{"compound": "InS", "space_group": "P6₃/mmc", "system": "T = 600 K", "method": "r²SCAN+rVV10", "median phonon group velocity (heat-carrying modes, minimum-κ direction) [km s⁻¹]": 0.97, "median phonon scattering time for heat-carrying modes in the direction of poorest heat conduction [ps]": 31}